| compound | symmetry | case | method | remark | result |
|---|---|---|---|---|---|
| WZrSi$_2$ (tungsten zirconium silicide) | - | film, in (010) orientation,, thickness: approx. 10 Å, indexing: ordered cell | PBE | - | a-axis length 3.987 Å; lattice constant b 6.381 Å; average nearest-neighbor distance 2.522 Å; thickness between the outermost atoms 8.915 Å |
| As1 Ga1 In2 Sb2 | Imm2 | - | PET-OMAD-S (machine-learned potential) | - | volume per atom 30.3 Å³/atom |
| BeSiP2 | R3m | (11-20) surface, 7.2 Å film | PBE+D3 | - | electron affinity 4.81 eV |
| Ti$_3$Ag intermetallic | P6$_3$/mmc | (0001)-oriented surface, slab thickness = 7.2 Å | PBEsol | - | average nearest-neighbor distance 2.785 Å; vertical distance between the film's topmost and bottommost nuclei 4.672 Å; minimum atomic pair distance r$_{min}$ 2.765 Å |
| NaHg2 | P6/mmm | (11-20) surface, 10.3 Å film | r²SCAN+D4+SOC | - | DOS near E$_F$ (about ±0.2 eV) 0.404 states/eV per atom |
| As1 Ga3 Sb2 (11$\bar{2}$0) | P3m1 | slab thickness = 4.3 Å | revPBE | doubtful: it includes the strain energy of another functional's geometry | specific surface energy 0.30 J/m^2 |
| V$_5$CrSi$_2$ (vanadium chromium silicide) | P$\bar{4}$m2 | - | PBEsol | - | volume per atom 12.3 Å³/atom |
| As1 Bi3 Ni4 P4 | P1 | - | PET-OMat-S (machine-learned potential) | - | E$_f$ -0.11 eV per atom |